DFT results

Compound  Symmetry  Functional  Remark  Result
tetragonal KLiS  P4/nmm, No. 129  TDDFT on the F centre (PBE0, in an embedded cluster)  -  mean F-band absorption energy E_abs from time-dependent DFT 2.75 eV; TDDFT transition energy of the lowest F-center sub-band 2.56 eV; F-centre absorption band splitting by time-dependent density functional theory 0.29 eV
triclinic Fe13O15  P-1, No. 2  r2SCAN+U  -  crystal density 5.43 g/cm^3; E_compound − E_competing phases 51 meV atom⁻¹
LiY5Mo2O12  Cm  r2SCAN+U  -  net spin moment 0.00 μB per atom
triclinic Au(SO3)Cl  P-1, No. 2  r2SCAN+rVV10  -  net spin moment 0.00 μB per atom
monoclinic CsTa(PO4)2  C2/m, No. 12  HSE06  -  calculated VBM–CBM gap 5.11 eV
(10-1) triclinic Mn16GeSi15O48 surface  P1, No. 1  r2SCAN+U  -  specific surface energy 0.90 J/m²
rhombohedral GeAs2Te4  R-3m, No. 166  HSE06  -  calculated VBM–CBM gap 0.48 eV
(110) tetragonal Ti2PdCu2 surface  P4/nmm, No. 129  BEEF-vdW, on RPBE's structures  -  CO adsorption energy (BEEF-vdW) -2.54 eV
tetragonal Mn2FeZnN  P4/mmm, No. 123  r2SCAN  -  formation energy from the elements -0.28 eV per atom
LaPS  Pnma  r2SCAN  -  average electron effective mass 0.37 m_e
cubic Ag3Ge5P6  I-43m, No. 217  r2SCAN  -  r2SCAN electronic dielectric constant 15.92
rhombohedral MgHg8Zn7O16  R-3m, No. 166  r2SCANh  -  net spin moment 0.00 μB per atom
tetragonal FeSn4  P4/mmm, No. 123  r2SCAN  -  G 37 GPa; Young's modulus 91 GPa
Ba3Sn4Bi  I4/mcm  r2SCAN+rVV10  with most of the surface rearranged  Wulff shape elongation 1; Wulff shape flatness 1.05; Wulff area fraction of the main facet family 42 %; formation energy of a 5 nm nanoparticle -0.638 eV per atom; proportion of the equilibrium crystal habit covered by {001} faces 17.1 %
rhombohedral Pr2Mn4Co13  R3m, No. 160  r2SCAN  4f levels left out  calculated VBM–CBM gap 0.00 eV
(111) cubic Ta3V3C surface  Fd-3m, No. 227  r2SCAN  -  E_ad of F using r²SCAN -3.046 eV